Ta3Rh3ZnSb2 (Imm2)
functional: hybrid DFT (HSE06)
volume per atom: 18.6 Å3/atom